Calculated properties

Rb3Sc(OH)6 (space group R-3c) by HSE06 => theoretical E_g^dir 5.49 eV, theoretical E_gap with SO coupling 5.48 eV
MnPd₄Zn₅ (space group P4/mmm, tetragonal) by r2SCAN (remark: elastically unstable) => density 9.57 g/cc
LiCaTlPb (space group F4̄3m, cubic) by r2SCAN => E_form -0.45 eV atom⁻¹
ordered RbPbAs₀.₅P₀.₅ (space group P3m1, trigonal) by r2SCAN+rVV10 => E_form -0.41 eV atom⁻¹
Na₃Pr₂SmSe₆ (space group C2/m, monoclinic) by r2SCAN+rVV10 shifted to the HSE06 gap (remark: 4f levels left out) => theoretical E_onset − E_g 0.74 eV, E_onset (direct absorption, α = 10/μm) 3.33 eV, absorption coefficient at 589 nm from direct transitions 0.00 per μm, theoretical maximum power conversion efficiency of a 0.5 μm thick solar cell from direct absorption 1.9 %
Ba₂InAsSe₅ (space group Cmc2₁, orthorhombic) by r2SCAN+rVV10 shifted to the HSE06 gap => RI at 589 nm (along a) 3.66, real part of the refractive index for E ∥ b at 589 nm 2.89, refractive index at 589 nm for light polarized along c 3.35
Sr₂MgAsP (space group Cmc2₁, orthorhombic) by r2SCAN+rVV10 => bulk modulus B_0 47 GPa
Tl₅SbS₄Cl₂ (space group Amm2, orthorhombic) by r2SCAN+rVV10 => number of electrons in occupied 6s states per Tl atom 1.9, VBM-referenced center of mass of the occupied Tl 6s partial DOS -4.10 eV, number of electrons in occupied 6p states per Tl atom 0.9, number of electrons in occupied 5s states per Sb atom 1.3, VBM-referenced center of mass of the occupied Sb 5s partial DOS -10.78 eV, number of electrons in occupied 5p states per Sb atom 2.5
BaAg₂SbCl₈ (space group P1̄, triclinic) by r2SCAN+rVV10 => number of electrons in occupied 5p states per Sb atom 2.0, number of electrons in occupied 3p states per Cl atom 5.5, mean energy of the filled chlorine 3p states measured from the Fermi level -2.83 eV
Y₂AuSb₄ (space group P4̄m2, tetragonal) by r2SCAN+rVV10 => avg. Bader charge (Y) 1.70 e, avg. Bader charge (Au) -1.04 e, avg. Bader charge (Sb) -0.59 e
Ti₅Ru₆In (space group Immm, orthorhombic) by r2SCAN => worst-axis ρ_0λ 26.2 ×10⁻¹⁶ Ω m²
NaAgReCl₆ (space group P3̄1c, trigonal) by r2SCAN+rVV10 shifted to the HSE06 gap => real part of the refractive index at 589 nm with the electric field perpendicular to c 2.11, refractive index at 589 nm for light polarized along c 2.13
RbMnW2O8 (space group C2/m) by r2SCAN+U => largest local spin moment inside an integration sphere 3.31 Bohr magnetons
Y₆Rh₂N (space group P2₁/c, monoclinic) by r2SCAN => DOS at the Fermi level 0.79 per eV per atom
NiIr₃Ge₄ (space group Pm, monoclinic) by r2SCAN => worst-axis ρ_0λ 55.8 ×10⁻¹⁶ Ω m²
Li₃CuNi₂O₆ (space group C2/m, monoclinic) by HSE06 => largest absolute integrated magnetization in any Cu atomic sphere 1.08 Bohr magnetons, largest absolute integrated magnetization in any Ni atomic sphere 0.86 Bohr magnetons, largest absolute integrated magnetization in any O atomic sphere 0.39 Bohr magnetons
BaRhAgSn₂ (space group I4̄m2, tetragonal) by r2SCAN => CIELAB lightness L* 68, a* (CIELAB colour) 0.00, b* value -4, C* value in CIELAB color space 4
YZr5 (space group Cm) by r2SCAN => N_4d(E_F) of Y in states/(eV·Y atom) 0.45, N_4d(E_F) of Zr in states/(eV·Zr atom) 0.62
K₃Sr₂US₆ (space group C2/m, monoclinic) by r2SCAN+rVV10 => bulk modulus B_0 38 GPa
KTl₂VO₄ (space group Pmn2₁, orthorhombic) by r2SCAN+rVV10 => volume 20.2 Å3/atom
Zn₄MnTe₄Se (space group I4̄, tetragonal) by HSE06 => theoretical E_g^dir 2.44 eV, theoretical E_gap with SO coupling 2.24 eV
Y₃Mg₃RhZn₂ (space group P6̄2m, hexagonal) by r2SCAN => E_form -0.39 eV atom⁻¹
Cs₂SrMgSb₂ (space group Ibam, orthorhombic) by r2SCAN+rVV10 => magnitude of the Sr quadrupole coupling constant 41.6 MHz, highest pure quadrupole resonance frequency of strontium 6.80 MHz, zz component of the Mg electric-field-gradient tensor in its principal axis system 0.39 ×10²¹ V/m², asymmetry parameter η of the Mg EFG tensor 0.64, magnitude of the Mg quadrupole coupling constant 1.87 MHz, highest pure quadrupole resonance frequency of magnesium 0.524 MHz
CsK₂ZrCl₈ (space group P2/m, monoclinic) by r2SCAN+rVV10 => magnitude of the K quadrupole coupling constant 1.89 MHz, highest pure quadrupole resonance frequency of potassium 0.992 MHz, zz component of the Zr electric-field-gradient tensor in its principal axis system 2.02 ×10²¹ V/m², asymmetry parameter η of the Zr EFG tensor 0.46, magnitude of the Zr quadrupole coupling constant 8.61 MHz, highest pure quadrupole resonance frequency of zirconium 2.48 MHz